Calculated properties

VN (P-6m2), dissolved Os, rich limits set by the pure elements or spontaneous vacancies, ignoring other compounds / RPBE on r²SCAN geometries (remark: the same calculation in r2SCAN missed its lab check; this route is in doubt) / activation energy for N-vacancy-mediated diffusion at equilibrium under V-rich conditions, referenced to the most stable site: 7.15 eV / activation energy for N-vacancy-mediated diffusion at equilibrium under N-rich conditions, referenced to the most stable site: 12.99 eV